compound, space group, theory, result
β-RbCrCl3, C2/m, r2SCAN+U, largest atomic moment 3.44 μB; magnetisation 0.00 T; lead of parallel spins over the best other order -33 meV per magnetic atom
Sr2TiMoO6, I4/m, r2SCAN+U, volume 12 Å³/atom